DFT results

When a neutral Si vacancy (V_{Si}) (next to 4 Si) in orthorhombic ordered Sn0.25Si0.75 (#31) (32-atom cell, Sn-rich) is calculated with PBEsol, the E_form is 1.85 eV.
We ran r2SCAN+rVV10 on the (100) surface plane of orthorhombic ordered PtGe0.5Si0.5 (#51) (7.4 Å film) and found that its DOS within ~0.2 eV of E_F is 0.235 states/eV per atom.
When In replacing Ga (In_{Ga}) in CuPt-ordered Ga0.5Al0.5As (1 in 7) is calculated with HSE06@PBE, the theoretical maximum bandgap in the neighbourhood of the Fermi energy is 1.519 eV and the theoretical occupied-unoccupied gap is 1.519 eV.
When the (100) surface plane of monoclinic ordered Sc0.6In0.4N (#12) (18.6 Å film) is calculated with LDA, the electron affinity (EA) is 3.52 eV.
We ran PBEsol on cubic Ni3Ag (#221) and found that its orientationally averaged unscreened plasma frequency is 5.774 eV, its product of resistivity and electron mean free path, averaged over directions is 6.601 10⁻¹⁶ Ω m², its alloy formation energy referenced to the Fm-3m phases of nickel and silver is 221.9 meV per atom, its Poisson's ratio (Voigt–Reuss–Hill average) is 0.316, its longitudinal wave speed c_L in a polycrystal is 5.462 km/s and its polycrystalline transverse sound velocity is 2.833 km/s.
When a neutral Ti interstitial (Ti_{i}) in trigonal TiSnSe4 (#156) (24-atom cell, from the pure elements) is calculated with r²SCAN (remark: doubtful: it includes the strain energy of another functional's geometry), the E_form is -1.78 eV.
When hexagonal BN (#187) is calculated with PW91, the effective mass of electrons is 0.85 m_0.
When monoclinic InAl4GaN6 (#8) is calculated with PET-MAD-S 1.6 (machine-learned potential), the G_VRH is 110.5 GPa, the Young's modulus (Voigt–Reuss–Hill average) is 277.6 GPa, the maximum zone-centre phonon frequency ω_max of the modelled cell is 818.1 cm⁻¹ and the ΔE_mix vs. Cm InGa5N6 and Cm InAl5N6 is -6.928 meV per atom.